{"compound": "rutile cell of 12 TiO2 formula units with 2 Ti replaced with Y and 1 O atom removed", "system": "stress-free P1 cell, most stable atomic arrangement found, axes from the ideal rutile unit cell (a ≤ b)", "method": "PBEsol on r2SCAN+rVV10 geometries", "remark": "not checked against measurements; the rutile cell can't hold a distortion that may lower it", "mean Born effective charge of Y along a [e]": 4.15, "mean Born effective charge of Y along b [e]": 4.10, "mean Born effective charge of Y along c [e]": 4.88, "mean Born effective charge of Ti along a [e]": 5.35, "mean Born effective charge of Ti along b [e]": 5.39, "mean Born effective charge of Ti along c [e]": 6.18}
{"compound": "single Nb atom on unsupported 1H-phase MoS2 monolayer with a Mo vacancy and three of the S atoms bonded to it also missing, cut from the upper face", "method": "HSE06+rVV10 on r2SCAN+rVV10 geometries", "remark": "not checked against measurements; a trap on the path costs more to leave; from below, a trap on the path costs more to leave; leaving the opening costs more", "barrier to pass through the sheet from where it lands (from above) [eV]": 1.33, "barrier to pass through the sheet from where it lands (from below) [eV]": 0.08}